Computed values

1,2,4-triazole adsorbed on bare α-MoO3(010), molecularly adsorbed at 0.77 per nm²; r2SCAN+rVV10; min. nonbonded d(C···O), C in adsorbate, O in surface: 3.01 Å; largest Δr(C–N) upon adsorption: -0.004 Å; largest Δr(C–H) upon adsorption: -0.001 Å; largest change in N–N bond distance upon adsorption: 0.001 Å